Computed values

At the r²SCAN level, cubic Pd2PtSn (space group F-43m) shows a volume-normalized absorption cross section of a small nanosphere in water (400–700 nm) of 26 μm²/μm³ and a volume-normalized absorption cross section of a small nanosphere in water (700–1350 nm) of 5.2 μm²/μm³.

According to r²SCAN, tetragonal ordered YMg0.75Zn0.25 (space group P4/mmm) has a volume-normalized absorption cross section of a small nanosphere in water (400–700 nm) of 20 μm²/μm³ and a volume-normalized absorption cross section of a small nanosphere in water (700–1350 nm) of 6.5 μm²/μm³.

At the r2SCAN+rVV10 level, monoclinic CaY5As6 (space group C2/m) shows a volume-normalized absorption cross section of a small nanosphere in water (400–700 nm) of 15 μm²/μm³ and a volume-normalized absorption cross section of a small nanosphere in water (700–1350 nm) of 8.4 μm²/μm³.

According to r²SCAN, Ba2ZnGa3 (space group Fmmm) has a volume-normalized absorption cross section of a small nanosphere in water (400–700 nm) of 21 μm²/μm³ and a volume-normalized absorption cross section of a small nanosphere in water (700–1350 nm) of 6.2 μm²/μm³.

At the r²SCAN level, η-Cu2In (space group P63/mmc) shows a volume-normalized absorption cross section of a small nanosphere in water (400–700 nm) of 11 μm²/μm³ and a volume-normalized absorption cross section of a small nanosphere in water (700–1350 nm) of 4.9 μm²/μm³.

At the r²SCAN level, hexagonal Ca2PdSi3 (space group P6/mmm) shows a volume-normalized absorption cross section of a small nanosphere in water (400–700 nm) of 11 μm²/μm³ and a volume-normalized absorption cross section of a small nanosphere in water (700–1350 nm) of 10 μm²/μm³.

At the r²SCAN level, PdAgZn14 (space group P4/mmm) shows a volume-normalized absorption cross section of a small nanosphere in water (400–700 nm) of 10 μm²/μm³ and a volume-normalized absorption cross section of a small nanosphere in water (700–1350 nm) of 1.9 μm²/μm³.

At the r²SCAN level, orthorhombic Y2MgCu2 (space group Immm) shows a volume-normalized absorption cross section of a small nanosphere in water (400–700 nm) of 31 μm²/μm³ and a volume-normalized absorption cross section of a small nanosphere in water (700–1350 nm) of 4.9 μm²/μm³.

According to r²SCAN, hexagonal YScRh (space group P-62m) has a volume-normalized absorption cross section of a small nanosphere in water (400–700 nm) of 15 μm²/μm³ and a volume-normalized absorption cross section of a small nanosphere in water (700–1350 nm) of 6.3 μm²/μm³.

At the r²SCAN level, tetragonal La2Pd5Cu2 (space group P4/mmm) shows a volume-normalized absorption cross section of a small nanosphere in water (400–700 nm) of 14 μm²/μm³ and a volume-normalized absorption cross section of a small nanosphere in water (700–1350 nm) of 6.0 μm²/μm³.

At the r²SCAN level, cubic La3Ru4Ge4 (space group I-43m) shows a volume-normalized absorption cross section of a small nanosphere in water (400–700 nm) of 11 μm²/μm³ and a volume-normalized absorption cross section of a small nanosphere in water (700–1350 nm) of 4.9 μm²/μm³.

At the r²SCAN level, tetragonal Mg3NiPd2 (space group P4/mmm) shows a volume-normalized absorption cross section of a small nanosphere in water (400–700 nm) of 24 μm²/μm³ and a volume-normalized absorption cross section of a small nanosphere in water (700–1350 nm) of 4.5 μm²/μm³.

According to r²SCAN, ScHfNi (space group Pnma) has a volume-normalized absorption cross section of a small nanosphere in water (400–700 nm) of 13 μm²/μm³ and a volume-normalized absorption cross section of a small nanosphere in water (700–1350 nm) of 5.2 μm²/μm³.

At the r²SCAN level, HfAl2Ge (space group I4/mmm) shows a volume-normalized absorption cross section of a small nanosphere in water (400–700 nm) of 7.8 μm²/μm³ and a volume-normalized absorption cross section of a small nanosphere in water (700–1350 nm) of 3.7 μm²/μm³.

According to r2SCAN+rVV10, trigonal Mg2InSb2 (space group P-3m1) has a volume-normalized absorption cross section of a small nanosphere in water (400–700 nm) of 8.6 μm²/μm³ and a volume-normalized absorption cross section of a small nanosphere in water (700–1350 nm) of 5.6 μm²/μm³.

According to r²SCAN, monoclinic Ca5Zn4 (space group C2/m) has a volume-normalized absorption cross section of a small nanosphere in water (400–700 nm) of 48 μm²/μm³ and a volume-normalized absorption cross section of a small nanosphere in water (700–1350 nm) of 3.4 μm²/μm³.

At the r²SCAN level, tetragonal Mg5Pd4Au (space group P4/mmm) shows a volume-normalized absorption cross section of a small nanosphere in water (400–700 nm) of 27 μm²/μm³ and a volume-normalized absorption cross section of a small nanosphere in water (700–1350 nm) of 2.1 μm²/μm³.

According to r2SCAN+rVV10, tetragonal K2AgSnBr6 (space group I4/m) has a volume-normalized absorption cross section of a small nanosphere in water (400–700 nm) of 9.1 μm²/μm³ and a volume-normalized absorption cross section of a small nanosphere in water (700–1350 nm) of 2.7 μm²/μm³.

At the r²SCAN level, orthorhombic Ca3Au2Ge (space group Cmmm) shows a volume-normalized absorption cross section of a small nanosphere in water (400–700 nm) of 36 μm²/μm³ and a volume-normalized absorption cross section of a small nanosphere in water (700–1350 nm) of 4.3 μm²/μm³.

According to r²SCAN, perovskite LaPdO3 has a volume-normalized absorption cross section of a small nanosphere in water (400–700 nm) of 25 μm²/μm³ and a volume-normalized absorption cross section of a small nanosphere in water (700–1350 nm) of 11 μm²/μm³.

According to r²SCAN, rhombohedral ordered Ba0.5Ca0.5Au2Sn (space group R-3m) has a volume-normalized absorption cross section of a small nanosphere in water (400–700 nm) of 24 μm²/μm³ and a volume-normalized absorption cross section of a small nanosphere in water (700–1350 nm) of 3.8 μm²/μm³.

According to r²SCAN, tetragonal Pt6CdSn (space group P4/mmm) has a volume-normalized absorption cross section of a small nanosphere in water (400–700 nm) of 12 μm²/μm³ and a volume-normalized absorption cross section of a small nanosphere in water (700–1350 nm) of 3.5 μm²/μm³.

According to r²SCAN, MgZn2-type KNa2 has a volume-normalized absorption cross section of a small nanosphere in water (400–700 nm) of 147 μm²/μm³ and a volume-normalized absorption cross section of a small nanosphere in water (700–1350 nm) of 3.5 μm²/μm³.

According to r²SCAN, monoclinic Ag3InGa9 (space group C2/m) has a volume-normalized absorption cross section of a small nanosphere in water (400–700 nm) of 5.4 μm²/μm³ and a volume-normalized absorption cross section of a small nanosphere in water (700–1350 nm) of 1.3 μm²/μm³.

According to r²SCAN, orthorhombic Ca4Au10In3 (space group Cmce) has a volume-normalized absorption cross section of a small nanosphere in water (400–700 nm) of 21 μm²/μm³ and a volume-normalized absorption cross section of a small nanosphere in water (700–1350 nm) of 3.0 μm²/μm³.

According to r²SCAN, Sc2RuAl3 (space group R-3m) has a volume-normalized absorption cross section of a small nanosphere in water (400–700 nm) of 19 μm²/μm³ and a volume-normalized absorption cross section of a small nanosphere in water (700–1350 nm) of 6.2 μm²/μm³.

At the r²SCAN level, orthorhombic CaZn2Al (space group Cmcm) shows a volume-normalized absorption cross section of a small nanosphere in water (400–700 nm) of 13 μm²/μm³ and a volume-normalized absorption cross section of a small nanosphere in water (700–1350 nm) of 4.1 μm²/μm³.

At the r²SCAN level, orthorhombic Ca3Pd2Sb3 (space group Cmcm) shows a volume-normalized absorption cross section of a small nanosphere in water (400–700 nm) of 14 μm²/μm³ and a volume-normalized absorption cross section of a small nanosphere in water (700–1350 nm) of 5.7 μm²/μm³.

At the r²SCAN level, hexagonal Sr2NiAgP2 (space group P-6m2) shows a volume-normalized absorption cross section of a small nanosphere in water (400–700 nm) of 16 μm²/μm³ and a volume-normalized absorption cross section of a small nanosphere in water (700–1350 nm) of 12 μm²/μm³.

According to r²SCAN, monoclinic Hf3Ni2Si4 (space group C2/m) has a volume-normalized absorption cross section of a small nanosphere in water (400–700 nm) of 13 μm²/μm³ and a volume-normalized absorption cross section of a small nanosphere in water (700–1350 nm) of 4.9 μm²/μm³.

According to r²SCAN, hexagonal ZrAuZn (space group P-62m) has a volume-normalized absorption cross section of a small nanosphere in water (400–700 nm) of 14 μm²/μm³ and a volume-normalized absorption cross section of a small nanosphere in water (700–1350 nm) of 3.6 μm²/μm³.

According to r²SCAN, tetragonal SrAuZn2Ge (space group I4mm) has a volume-normalized absorption cross section of a small nanosphere in water (400–700 nm) of 13 μm²/μm³ and a volume-normalized absorption cross section of a small nanosphere in water (700–1350 nm) of 8.3 μm²/μm³.